Sr3Hf2O7 in Ccce / r2SCAN (remark: has imaginary modes) / high-frequency dielectric constant 3.89 / refractive index n 1.97 / birefringence magnitude 0.017 / reflectivity below the band gap 0.107 / αel 20.5 Å³ per formula unit / highest polar longitudinal optical phonon frequency 734 1/cm
Ba4As2S in I-42d / r2SCAN and r2SCAN+rVV10 / high-frequency dielectric constant 7.48 / lattice contribution to the permittivity ε_latt 14.9 / refractive index n 2.73 / birefringence magnitude 0.061 / reflectivity below the band gap 0.216 / αel 38.6 Å³ per formula unit
CuSc₅Se₈ in F4̄3m, No. 216 / r2SCAN / high-frequency dielectric constant 8.12 / lattice contribution to the permittivity ε_latt 7.10 / refractive index n 2.85 / birefringence magnitude 0.000 / reflectivity below the band gap 0.231 / αel 57.2 Å³ per formula unit
alpha-As₂Se₃ / r2SCAN and r2SCAN+rVV10 / high-frequency dielectric constant 9.06 / lattice contribution to the permittivity ε_latt 2.40 / refractive index n 3.01 / birefringence magnitude 0.717 / reflectivity below the band gap 0.251 / αel 22.8 Å³ per formula unit [experiment: refractive index 3.24 (monoclinic, single crystal, at 632 nm, principal index n1, larger of two listed); As2Se3 (phase not stated): electronic permittivity 8.8 (along c, 300 K)]
Cs₂Hg₃S₄ in Ibam, No. 72 / r2SCAN and r2SCAN+rVV10 / high-frequency dielectric constant 5.00 / lattice contribution to the permittivity ε_latt 10.6 / refractive index n 2.24 / birefringence magnitude 0.255 / reflectivity below the band gap 0.146 / αel 35.6 Å³ per formula unit
RbCuCl₃ in C2/c, No. 15 / r2SCAN+rVV10 and HSE06 / high-frequency dielectric constant 3.11 / lattice contribution to the permittivity ε_latt 3.95 / refractive index n 1.76 / birefringence magnitude 0.128 / reflectivity below the band gap 0.076 / αel 12.2 Å³ per formula unit
MgMo₂O₇ in P2₁/c, No. 14 / HSE06 / high-frequency dielectric constant 2.90 / refractive index n 1.70 / birefringence magnitude 0.094 / reflectivity below the band gap 0.068 / αel 14.7 Å³ per formula unit
CoGaF₅ in C2/c, No. 15 / HSE06 / high-frequency dielectric constant 2.23 / refractive index n 1.49 / birefringence magnitude 0.017 / reflectivity below the band gap 0.039 / αel 5.86 Å³ per formula unit
Ca₂ZnAsN in P2₁/m, No. 11 / r2SCAN / high-frequency dielectric constant 7.75 / lattice contribution to the permittivity ε_latt 8.94 / refractive index n 2.78 / birefringence magnitude 0.394 / reflectivity below the band gap 0.222 / αel 16.2 Å³ per formula unit
NaCo(SO₄)F·2H₂O in P2₁/m, No. 11 / r2SCAN+U and HSE06 / high-frequency dielectric constant 2.35 / lattice contribution to the permittivity ε_latt 4.41 / refractive index n 1.53 / birefringence magnitude 0.040 / reflectivity below the band gap 0.044 / αel 10.1 Å³ per formula unit
MnP₂O₆ in C2/c, No. 15 / r2SCAN+U and HSE06 / high-frequency dielectric constant 2.57 / lattice contribution to the permittivity ε_latt 3.59 / refractive index n 1.60 / birefringence magnitude 0.020 / reflectivity below the band gap 0.054 / αel 9.37 Å³ per formula unit [experiment: MnP2O6 (amorphous): refractive index 1.577 (at 546.06 nm, melt-quenched glass)]
Ca₄IrO₆ in R3̄c, No. 167 / PBEsol+U / high-frequency dielectric constant 7.82 / lattice contribution to the permittivity ε_latt 11.4 / refractive index n 2.80 / birefringence magnitude 0.341 / reflectivity below the band gap 0.224 / αel 22.8 Å³ per formula unit